First-principles data

Within r2SCAN meta-GGA, ordered Ga0.75Al0.25P0.5Sb0.5 (Pm, #6) is found to have a calculated widest gap in the density of states around EF of 0.248 eV and a calculated energy separation between the highest filled and lowest empty states of 0.248 eV.